First-principles data

[SG4] Sn4GeSi3 [Cm]: alloy formation enthalpy from the Cm parent compounds Ge₅Si₃ and Sn₅Si₃ = 9.496 meV atom⁻¹